Calculated properties

1. gas-phase dissociative electron attachment e⁻ + ScH(NMe2)2 → Sc(NMe2)2 + H⁻: CCSD(T)//ωB97X-D3(BJ) (remark: not checked against measurements) thermochemical threshold energy at 0 K 2.49 eV
2. (Li, Hf) co-doped layered hexagonal AlN with 12.5% Li and 25% Hf on the cation sites, layers held flat, stress-free, one quasi-random Al30Hf12Li6N48 cell: DFT (PBEsol) (remark: not checked against measurements) lattice constant a 3.452 Å, lattice constant c 4.265 Å
3. bare (0001)-oriented cobalt surface, C atom (in C6H14N; bonded to 3 H and C; one of 4 alike) of the adsorbed product of the step SiH3(NiPr2) → SiH3* + NiPr2*, coverage 1.19 per nm²: RPBE ΔSCF on r²SCAN+rVV10 geometries (remark: its lab check passed, but had no case like this; the product may have lower forms) core-level C 1s binding energy (from the Fermi level, calibrated to one measured line) 284.48 eV
4. amorphous In2O3 (a-In2O3), In atom (with a share of the trapped electrons; neighbours O at 2.12, 2.15 and 2.22 Å; nearest metal In at 2.82 Å; 1.8 Å from the defect) at an O vacancy with one H 2.6 Å away (charge -1; as H on metal; the missing O was bonded to 4 In; the metals nearest to the vacant site are In at 1.8 Å, In at 2.1 Å, In at 2.3 Å, In at 3.0 Å and In at 3.9 Å): LAK ΔSCF on r²SCAN geometries (remark: not checked against measurements; a learned potential made the glass; it may ionize in a larger cell; metals trap two of the electrons, and in HSE06 such forms are almost never as stable as charge +1; without the cell's charged background, about 0.2 eV higher per unit of positive charge) core-level In 3d binding-energy shift (relative to its element's mean in the defect-free film) -0.23 eV
5. low-cristobalite SiO2(101) (single-silanol coverage: 4.9 nm⁻²), band of the Si-O stretch of O bonded to Hf and Si (mixed with the Hf-O stretch of O bonded to Hf and Si; one mode per cell) at the reacting site before the step Hf-O-H* + Ti(OMe)4 → Hf-O-Ti(OMe)3* + MeOH (earlier: HfCl4 binds at O-H and loses Cl as HCl, then H2O replaces the grafted group's Cl with OH, releasing HCl (three times)), 1.6 nm² cell: rev-vdW-DF2 (remark: such values missed their lab check in r2SCAN+rVV10) harmonic wavenumber 1019 cm-1
6. SiH3N(CH3)2 adsorbed on Si-terminated MnP-type RhSi(011) (axes b < a < c) precovered with 12.6 Si per nm², 1.58 nm² cell: optB88-vdW//rev-vdW-DF2 (remark: the same calculation in rev-vdW-DF2 missed its lab check on clean surfaces; an adsorbed state may be short-lived; it may split as it lands; the search may have missed a lower arrangement of the layer; it binds differently on the clean surface) change in adsorption energy from the clean surface (positive if weaker) 0.83 eV
7. ZrO2 + 12.5 at.% La + 6.25 at.% W (cation basis), orthorhombic Pbca, antipolar, stress-free, one quasi-random Zr26La4W2O64 cell: r²SCAN+rVV10 mean Bader charge of La 2.16 e, mean Bader charge of Zr 2.68 e, mean Bader charge of W 3.11 e, mean Bader charge of O -1.32 e
8. Ce-doped MgZnO2 (Pmc2₁), 6.25% Ce_Zn, 1.3×10²¹ cm⁻³, ordered alloy, periodic array of neutral dopants, at the undoped r2SCAN lattice, no spin-orbit coupling: LAK on r²SCAN geometries (remark: not checked against measurements) share of the conduction band edge on Ce 4.7 %, spin splitting of the conduction band edge (minority minus majority) 0.021 eV